Computed values

Calculations on orthorhombic N2O in #62 (at a pressure of 8 GPa) with rev-vdW-DF2 (remark: doubtful) yield a me* of 1.98 m₀.

With PBEsol, we obtain for tetragonal Y5CoPd4 in #123 (in the unit cell of Y5CoAg4) an average DOS within approximately ±0.2 eV of the Fermi level of 0.621 states/eV per atom, a spin polarisation near the Fermi level of 3.07 % and a maximum site-projected spin moment of 0.952 Bohr magnetons.

Calculations on HfTiZr2O2 in Pm (Pm order with 62% unlike pairs) with LDA yield an average DOS within approximately ±0.4 eV of the Fermi level of 0.401 states/eV per atom.

Calculations on orthorhombic TiIr2B4 in #71 with revTPSS (remark: doubtful: it includes the strain energy of another functional's geometry) yield a formation energy of -0.6 eV/atom.

Calculations on tetragonal NaCd2InS4 in #121 with HSE06 yield a computed energy band gap of 2.5 eV.

Calculations on tetragonal Fe2IrCo2NiGa2 in #115 with vdW-DF-cx yield a computed energy band gap of 0.0 eV.

Calculations on Fe6IrAl in R-3m with PBEsol+DMFT yield a computed energy band gap of 0.0 eV.

Calculations on trigonal In2Al4P3As3 in #156 with HSE06 yield a computed energy band gap of 1.4 eV.

Calculations on hexagonal NiAuPd3Ag in #187 with PBEsol+SOC yield a magnetic moment per atom of 0.2 Bohr magnetons per atom.

Calculations on orthorhombic LaTaO4 in #36 (+3% strain along the [100] axis, no transverse cell relaxation) with PBEsol yield a strain energy per atom of 13.93 meV atom⁻¹ and a uniaxial tensile stress (negative in compression) of 10.91 GPa.

With r²SCAN+rVV10, we obtain for monoclinic PbBi2Te2Se2 in #10 (+1.5% uniaxial strain parallel to [100]) a me* of 0.25 m₀.

With r²SCAN, we obtain for hexagonal Y3Rh2PdIn3 in #189 a formation energy of -0.9 eV/atom.

With r²SCAN+rVV10, we obtain for orthorhombic VIrRhCo in #47 (at a pressure of 4 GPa) a mean atomic volume of 12 Å³ per atom.

Calculations on Nb8Ni3Pt in C2/m with HISS+SOC yield a computed energy band gap of 0.0 eV.

With HSE06+D3, we obtain for monoclinic C4H6N6O3 in #15 (-1.2% isotropic strain within the (001) plane) a computed energy band gap of 3.3 eV.

With PBEsol, we obtain for rhombohedral Hg7Se5Te2 in #160 (-1.5% isotropic strain within the (0001) plane) a strain energy per atom of 3.537 meV atom⁻¹ and an average in-plane stress (tensile positive) of -1.222 GPa.